Simulation summary

## cubic Sc<sub>3</sub>SnC [Pm-3m]
anisotropic Eliashberg theory in PBEsol results
superconducting temperature by anisotropic Eliashberg theory: 0.0 K

## tetragonal Hf<sub>2</sub>Nb<sub>3</sub>H [I-4m2]
anisotropic Eliashberg theory in PBEsol results
superconducting temperature by anisotropic Eliashberg theory: 8.8 K

## tetragonal LaIr<sub>2</sub>B<sub>2</sub> [I4/mmm]
anisotropic Eliashberg theory in PBEsol results
superconducting temperature by anisotropic Eliashberg theory: 0.0 K

## tetragonal RbIrAs [P4/nmm]
anisotropic Eliashberg theory in PBEsol results
superconducting temperature by anisotropic Eliashberg theory: 0.3 K

## Y4MgAg3 [Im-3m]
anisotropic Eliashberg theory in PBEsol results
superconducting temperature by anisotropic Eliashberg theory: 0.3 K

## hexagonal LaThPt<sub>2</sub>Si<sub>2</sub> [P-6m2]
anisotropic Eliashberg theory in PBEsol results
superconducting temperature by anisotropic Eliashberg theory: 5.9 K

## cubic TiNbRu<sub>2</sub> [Fm-3m]
anisotropic Eliashberg theory in PBEsol results
superconducting temperature by anisotropic Eliashberg theory: 18.7 K

## tetragonal CaSi<sub>2</sub>
anisotropic Eliashberg theory in PBEsol results
superconducting temperature by anisotropic Eliashberg theory: 0.6 K
expt.: superconducting temperature = 1.58 K (α-ThSi2 type, phase made at high pressure)

## tetragonal Th<sub>2</sub>Ge [I4/mcm]
anisotropic Eliashberg theory in PBEsol results
superconducting temperature by anisotropic Eliashberg theory: 0.0 K

## tetragonal Ra<sub>2</sub>Mg [I4/mmm]
anisotropic Eliashberg theory in PBEsol results
superconducting temperature by anisotropic Eliashberg theory: 0.0 K

## cubic MoReBe<sub>4</sub> [F-43m]
anisotropic Eliashberg theory in PBEsol results
superconducting temperature by anisotropic Eliashberg theory: 0.0 K

## hexagonal ThAgTl [P6<sub>3</sub>mc]
anisotropic Eliashberg theory in PBEsol results
superconducting temperature by anisotropic Eliashberg theory: 0.0 K